PBE0-D3(BJ)//ωB97X-D3(BJ) predicts that the abstraction reaction ScCl$_3$ + CH$_3$ → ScCl$_2$ + CH$_3$Cl in the gas phase (remark: the same calculation in ωB97M-V missed its lab check on activation energies; the saddle lies below the separated products) has a ΔH‡ (298 K, doublet path, vs. separated reactants) of 74.0 kJ mol⁻¹. PBE0-D3(BJ)//ωB97X-D3(BJ) predicts that the gas-phase abstraction Ni(acac)2 + Cl → Ni(CH3C(O)CHC(CH2)O)(acac) + HCl (acac: acetylacetonate) (remark: the same calculation in ωB97M-V missed its lab check on activation energies; a ground state's spin is unsure) has an activation enthalpy ΔH‡ at 298 K (quartet pathway, relative to isolated reactants) of -38.1 kJ mol⁻¹. PBE0-D3(BJ)//ωB97X-D3(BJ) predicts that the reaction of Zn(C$_2$H$_5$)$_2$ with SiHCl$_3$ to form Zn(SiCl$_3$)(C$_2$H$_5$) and C$_2$H$_6$ in the gas phase (remark: not checked against measurements) has an activation enthalpy ΔH‡ at 298 K for the singlet pathway from isolated reactants of 119.6 kJ mol⁻¹. PBE0-D3(BJ) gives the gas-phase reaction AlH(CH3)Br → Al(CH3) + HBr (remark: the same calculation in ωB97M-V missed its lab check on main-group barriers; the saddle lies below the separated products) an activation enthalpy of an individual reaction step at 298 K of 259.8 kJ mol⁻¹ and an activation entropy of an individual reaction step at 298 K and 1 bar of 0 J/(mol K). PBE0-D3(BJ) gives the gas-phase reaction Al(nPr)3 → AlH(nPr)2 + propene (remark: the same calculation in ωB97M-V missed its lab check; the saddle lies below the separated products) a single-step barrier height in enthalpy at 298 K of 110.8 kJ mol⁻¹ and a one-step entropy change on activation at 298 K and 1 bar of 1 J/(mol K). r²SCAN-D4//PBE0-D3(BJ) gives the gas-phase reaction TaCl5 + H2S → TaCl4(SH) + HCl (remark: not checked against measurements; the saddle lies below the separated products; the barrier from the reactants' complex may be much higher) a one-step activation enthalpy at 298 K relative to the separated reactants of 15.1 kJ mol⁻¹. r²SCAN-D4//PBE0-D3(BJ) predicts that the gas-phase reaction AlH2(CH2CHCH2) → AlH + CH3CHCH2 (remark: the same calculation in ωB97M-V missed its lab check on main-group barriers; the saddle lies below the separated products) has an activation enthalpy of an individual reaction step at 298 K of 110.4 kJ mol⁻¹. ωB97M(2)//PBE0-D3(BJ) gives the gas-phase reaction BHCl2 → BCl + HCl (remark: the same calculation in ωB97M-V missed its lab check on main-group barriers) an activation enthalpy of an individual reaction step at 298 K of 367.2 kJ mol⁻¹. ωB97M(2)//PBE0-D3(BJ) gives the gas-phase reaction SnEtCl3 → SnHCl3 + C2H4 (remark: not checked against measurements) a single-step barrier height in enthalpy at 298 K of 318.2 kJ mol⁻¹. r²SCAN-D4//PBE0-D3(BJ) gives the gas-phase reaction GeH3(SiH3) → GeH2 + SiH4 (remark: the same calculation in ωB97M-V missed its lab check; the saddle lies below the separated products) a single-step barrier height in enthalpy at 298 K of 141.0 kJ mol⁻¹. ωB97M-V//ωB97X-D3(BJ) predicts that the gas-phase ligand exchange TiF4 + SiCl4 → TiClF3 + SiCl3F (remark: not checked against measurements) has an activation enthalpy ΔH‡ at 298 K for the singlet pathway from isolated reactants of 76.0 kJ mol⁻¹. PBE0-D3(BJ)//ωB97X-D3(BJ) gives TiF$_4$ + Zn(C$_2$H$_5$)$_2$ → Ti(C$_2$H$_5$)F$_3$ + Zn(C$_2$H$_5$)F (gas-phase ligand exchange) (remark: not checked against measurements; the saddle lies below the separated products) an activation enthalpy ΔH‡ at 298 K for the singlet pathway from isolated reactants of 18.1 kJ mol⁻¹. CCSD(T)//ωB97X-D3(BJ) predicts that the gas-phase conversion of BCl$_3$ to BCl$_2$OOH via protonolysis by H$_2$O$_2$ with release of HCl (remark: the same calculation in ωB97M-V missed its lab check on activation energies) has an activation enthalpy ΔH‡ at 298 K for the singlet pathway from isolated reactants of 53.8 kJ mol⁻¹. PBE0-D3(BJ) gives the gas-phase reaction P(NMe2)3 → PH(NMe2)2 + MeN=CH2 (remark: not checked against measurements) a single-step barrier height in enthalpy at 298 K of 252.2 kJ mol⁻¹ and a one-step entropy change on activation at 298 K and 1 bar of 5 J/(mol K). ωB97M(2)//PBE0-D3(BJ) gives the gas-phase reaction CH3CH(CH3)CHC(CH3)CH3 → Hdmpd + H2 (Hdmpd: 2,4-dimethyl-1,3-pentadiene) (remark: the same calculation in ωB97M-V missed its lab check on main-group barriers) an activation enthalpy of an individual reaction step at 298 K of 276.7 kJ mol⁻¹. PW6B95-D3(BJ)//ωB97X-D3(BJ) gives the gas-phase abstraction Ni(tmeda)Cl2 + H → Ni(tmeda)Cl + HCl (tmeda: tetramethylethylenediamine) (remark: the same calculation in ωB97M-V missed its lab check on activation energies) a ΔH‡ (298 K, doublet path, vs. separated reactants) of -79.7 kJ mol⁻¹.